First-principles data

* Ta(NMe2)5 adsorbed on a free monolayer of MoS2, coverage 0.72 per nm², intact: r2SCAN+rVV10 minimum non-bonding separation of adsorbate H from surface S 2.81 Å, largest adsorption-induced change in Ta-N bond length -0.065 Å, largest adsorption-induced change in C-N bond length 0.010 Å